Calculated properties

Fe5Co4Ga [P4/mmm] / DFT (r2SCAN) / total magnetic moment per atom: 0.00 μ_B/atom
Sr2CdWO6 [R-3] / DFT (r2SCAN) / total magnetic moment per atom: 0.00 μ_B/atom
RaCrSi2O6 [P4/mmm] / r2SCAN+U / total magnetic moment per atom: 0.00 μ_B/atom
K2Mn3CuP3 [P4/nmm] / DFT (r2SCAN) / total magnetic moment per atom: 0.00 μ_B/atom
MnCo2Rh3 [P4/mmm] / DFT (r2SCAN) / total magnetic moment per atom: 0.43 μ_B/atom
BaZn2Si2 [I4/mmm] / DFT (r2SCAN) / total magnetic moment per atom: 0.00 μ_B/atom
KAsF4 [P21] / DFT (r2SCAN) / total magnetic moment per atom: 0.00 μ_B/atom
AgTaXe2I6 [Fm-3m] / hybrid DFT (HSE06) / total magnetic moment per atom: 0.00 μ_B/atom